* La2IrAgGa (P21/m): r2SCAN electron occupation of the 4d subshell per silver atom 9.7, barycentre of the filled part of the Ag 4d band referenced to the Fermi energy -5.17 eV, electron occupation of the 4s subshell per gallium atom 1.3, barycentre of the filled part of the Ga 4s band referenced to the Fermi energy -6.41 eV, electron occupation of the 4p subshell per gallium atom 2.2, barycentre of the filled part of the Ga 4p band referenced to the Fermi energy -2.54 eV
* C14H8N2O6U (P-1): r2SCAN+rVV10 electron occupation of the 5f subshell per uranium atom 2.6, occupied U 5f band center relative to the valence band maximum -2.71 eV, electron occupation of the 2p subshell per carbon atom 2.6, occupied C 2p band center relative to the valence band maximum -5.02 eV, electron occupation of the 2p subshell per oxygen atom 4.5, occupied O 2p band center relative to the valence band maximum -3.86 eV
* MnIr4 (I4/m): r2SCAN electron occupation of the 3d subshell per manganese atom 5.6, barycentre of the filled part of the Mn 3d band referenced to the Fermi energy -3.01 eV, electron occupation of the 5d subshell per iridium atom 7.9, barycentre of the filled part of the Ir 5d band referenced to the Fermi energy -3.74 eV
* V2CrGe6 (C222): r2SCAN electron occupation of the 3d subshell per vanadium atom 4.1, barycentre of the filled part of the V 3d band referenced to the Fermi energy -1.81 eV, electron occupation of the 3d subshell per chromium atom 5.2, barycentre of the filled part of the Cr 3d band referenced to the Fermi energy -2.16 eV, electron occupation of the 4s subshell per germanium atom 1.4, barycentre of the filled part of the Ge 4s band referenced to the Fermi energy -8.88 eV
* K3VO2(SO4)2 (P21): r2SCAN electron occupation of the 2p subshell per oxygen atom 4.9, occupied O 2p band center relative to the valence band maximum -2.41 eV
* TiNiAl2 (P4/mmm): r2SCAN electron occupation of the 3d subshell per titanium atom 3.0, barycentre of the filled part of the Ti 3d band referenced to the Fermi energy -1.31 eV, electron occupation of the 3d subshell per nickel atom 9.0, barycentre of the filled part of the Ni 3d band referenced to the Fermi energy -2.34 eV, electron occupation of the 3p subshell per aluminum atom 2.4, barycentre of the filled part of the Al 3p band referenced to the Fermi energy -3.70 eV
* AgZn4Ga4 (I4/mmm): r2SCAN electron occupation of the 4p subshell per gallium atom 2.5, barycentre of the filled part of the Ga 4p band referenced to the Fermi energy -4.32 eV
* RhClF8 (P-1): r2SCAN+rVV10 electron occupation of the 4d subshell per rhodium atom 6.3, occupied Rh 4d band center relative to the valence band maximum -4.59 eV, electron occupation of the 3p subshell per chlorine atom 3.4, occupied Cl 3p band center relative to the valence band maximum -5.61 eV, electron occupation of the 2p subshell per fluorine atom 5.4, occupied F 2p band center relative to the valence band maximum -3.73 eV
* Ca3PdAl3Ge2 (P-62m): r2SCAN electron occupation of the 4d subshell per palladium atom 9.4, barycentre of the filled part of the Pd 4d band referenced to the Fermi energy -3.32 eV, electron occupation of the 3p subshell per aluminum atom 2.4, barycentre of the filled part of the Al 3p band referenced to the Fermi energy -2.79 eV, electron occupation of the 4s subshell per germanium atom 1.5, barycentre of the filled part of the Ge 4s band referenced to the Fermi energy -8.24 eV
* Sr4Ta2O9 (P-3c1): r2SCAN electron occupation of the 5d subshell per tantalum atom 2.4, occupied Ta 5d band center relative to the valence band maximum -3.17 eV, electron occupation of the 2p subshell per oxygen atom 5.1, occupied O 2p band center relative to the valence band maximum -1.80 eV
* antiperovskite MgNi3C: r2SCAN electron occupation of the 3d subshell per nickel atom 8.8, barycentre of the filled part of the Ni 3d band referenced to the Fermi energy -2.17 eV, electron occupation of the 2p subshell per carbon atom 3.6, barycentre of the filled part of the C 2p band referenced to the Fermi energy -5.70 eV
* BaZnGaAl2 (I4mm): r2SCAN electron occupation of the 5p subshell per barium atom 5.9, barycentre of the filled part of the Ba 5p band referenced to the Fermi energy -13.31 eV, electron occupation of the 3d subshell per zinc atom 9.9, barycentre of the filled part of the Zn 3d band referenced to the Fermi energy -7.42 eV, electron occupation of the 4s subshell per gallium atom 1.3, barycentre of the filled part of the Ga 4s band referenced to the Fermi energy -6.20 eV
* La2Ga2Al (P4/mbm): r2SCAN electron occupation of the 5d subshell per lanthanum atom 2.1, barycentre of the filled part of the La 5d band referenced to the Fermi energy -1.75 eV, electron occupation of the 4f subshell per lanthanum atom 0.1, barycentre of the filled part of the La 4f band referenced to the Fermi energy -1.08 eV, electron occupation of the 4s subshell per gallium atom 1.1, barycentre of the filled part of the Ga 4s band referenced to the Fermi energy -6.00 eV
* Sc2Pd2Sn (R-3m): r2SCAN electron occupation of the 3d subshell per scandium atom 1.8, barycentre of the filled part of the Sc 3d band referenced to the Fermi energy -2.22 eV, electron occupation of the 4d subshell per palladium atom 9.3, barycentre of the filled part of the Pd 4d band referenced to the Fermi energy -3.56 eV, electron occupation of the 5s subshell per tin atom 1.4, barycentre of the filled part of the Sn 5s band referenced to the Fermi energy -8.06 eV
* Ba2Pd4InSn (P-3m1): r2SCAN electron occupation of the 5p subshell per barium atom 6.0, barycentre of the filled part of the Ba 5p band referenced to the Fermi energy -13.86 eV, electron occupation of the 4d subshell per palladium atom 9.5, barycentre of the filled part of the Pd 4d band referenced to the Fermi energy -2.87 eV, electron occupation of the 5s subshell per indium atom 1.4, barycentre of the filled part of the In 5s band referenced to the Fermi energy -5.87 eV
* Sr4Pd3Pt (Pmm2): r2SCAN electron occupation of the 4d subshell per palladium atom 9.7, barycentre of the filled part of the Pd 4d band referenced to the Fermi energy -2.29 eV, electron occupation of the 5d subshell per platinum atom 9.5, barycentre of the filled part of the Pt 5d band referenced to the Fermi energy -2.29 eV